Computed values

LaMn2Ge2 (#139) by DFT-r2SCAN => average vacancy-set energy 1.61 eV
C40 NbGe2 by DFT-r2SCAN => average vacancy-set energy 1.48 eV